{"compound": "Ag₅Pb₂O₆", "space_group": "P3̄1m", "system": "In_{Ag} defect (3-fold site), 1 in 10", "method": "PBE", "remark": "doubtful: the average over energy may be far from the value at the Fermi level itself, and can even change the other way", "density of states N(E) averaged over approximately EF ± 0.4 eV [states/eV per atom]": 0.156}
{"compound": "ordered W₀.₅Mo₀.₅S₁.₅Te₀.₅", "space_group": "P3m1", "system": "As_{Te} defect (next to 3 Mo), 16.7% As", "method": "LDA", "remark": "doubtful", "total spin moment per cell [μ_B]": 0.000, "largest local magnetic moment (spin contribution) [μ_B]": 0.000}